Calculated properties

TPSS run on LaAgOS (lanthanum silver oxysulfide) (Cmme, orthorhombic), at the lattice parameters of LaAuOS finished: calculated Eg^dir = 1.830 eV
HSE run on SrCaCdAsSb (Cmc2_1, orthorhombic) finished: volume = 30 Å3/atom